zinc-blende OZn / HSE12s / computed lowest direct bandgap: 2.810 eV; vs expt.: band gap 3.27 eV (zinc blende)
Sc2Se2Te (space group R-3m) / r²SCAN+rVV10 / mass per unit volume: 4.732 g/cm3 / average nearest-neighbor distance ⟨dNN⟩: 2.697 Å / cell length a: 3.975 Å / lattice parameter c: 28.89 Å / mean bond length between the Sc site and its 6 nearest neighbours: 2.822 Å